DFT results

With LDA, we obtain for a 2D sheet of BeSnS<sub>2</sub> (Cm, no. 8) (1 layer) a calculated band-gap energy of 1.5 eV.